When RbTlPdCl₄ (space group Pmmm, orthorhombic) is calculated with HSE06, the calculated band gap is 2.7 eV. When SrBiRhO6 (space group P-31c) is calculated with r2SCAN, the calculated band gap is 0.0 eV. When AgTaF6 (space group R-3) is calculated with r2SCAN, the calculated band gap is 3.9 eV. We ran HSE06 on MgFe₂Cr₃O₈ (space group Cm, monoclinic) and found that its calculated band gap is 2.0 eV.